First-principles data

PtPd2Se4 [No. 74] was studied in r2SCAN meta-GGA, where its colour CIELAB (L*) equals 79, its colour CIELAB (a*) equals -2, its colour CIELAB (b*) equals 10 and its colour CIELAB (C*) equals 10. Al2Ir [No. 63] was studied in r2SCAN meta-GGA, where its colour CIELAB (L*) equals 70, its colour CIELAB (a*) equals 1, its colour CIELAB (b*) equals 3 and its colour CIELAB (C*) equals 3. ScCoPdGa [F-43m] was studied in r2SCAN meta-GGA, where its colour CIELAB (L*) equals 76, its colour CIELAB (a*) equals -7, its colour CIELAB (b*) equals 9 and its colour CIELAB (C*) equals 12. Within r2SCAN meta-GGA, Rh2La3 [No. 164] is found to have a colour CIELAB (L*) of 76, a colour CIELAB (a*) of 0.00, a colour CIELAB (b*) of 1 and a colour CIELAB (C*) of 1. Mn3BaGe2 [No. 194] was studied in r2SCAN meta-GGA, where its colour CIELAB (L*) equals 69, its colour CIELAB (a*) equals -5, its colour CIELAB (b*) equals 3 and its colour CIELAB (C*) equals 6. InPt7 [No. 225] was studied in r2SCAN meta-GGA, where its colour CIELAB (L*) equals 86, its colour CIELAB (a*) equals 1, its colour CIELAB (b*) equals 5 and its colour CIELAB (C*) equals 5. Within r2SCAN meta-GGA, Tc2Zr3Mg [No. 123] is found to have a colour CIELAB (L*) of 77, a colour CIELAB (a*) of 3, a colour CIELAB (b*) of -1 and a colour CIELAB (C*) of 4. Ag2ICl2 [No. 71] was studied in r2SCAN+rVV10, where its colour CIELAB (L*) equals 74, its colour CIELAB (a*) equals -3, its colour CIELAB (b*) equals 62 and its colour CIELAB (C*) equals 62.